Compound	Symmetry	Case	Theory	Remark	Valence band maximum below the vacuum level [eV]
(010) Li2Ba2ThS5 surface	#12	slab thickness = 8.4 Å	HSEsol	-	5.4
CaBi2O4	C2/m	(001) surface, 6.1 Å film	PBEsol	-	5.5
(11-20) SrCuSb surface	#194	slab thickness = 8.9 Å	PBEsol	-	3.7
(100) ordered Sn0.25Ge0.75 surface	#5	H-capped slab of thickness 10.4 Å	PBEsol	-	4.4
(010) Sr2HfTe4 surface	#55	slab thickness = 19.7 Å	LDA	-	4.4
ScOI	-	Br incorporated on the I sublattice (2-fold site) in a sheet, doped with 25% bromine	HSE12	doubtful	6.6
(100) AgInSe2 surface	#33	slab thickness = 7.3 Å	rMS-RPBEl	-	5.6
MgCdSSe	P4/mmm	(110) surface, 16.3 Å film	HSE06	-	5.4
Zr3S2Se3Te	#8	sheet, 1L nanosheet	r2SCAN	-	5.4
(010) ZnTiO3 surface	#36	slab thickness = 13.7 Å	r2SCAN+rVV10	-	6.5
GaAlSeS	#156	sheet, 1L nanosheet	N12-SX	doubtful	5.9
PdSeO3	-	neutral Se vacancy in a sheet, 40-atom cell	r2SCAN+rVV10	doubtful	5.3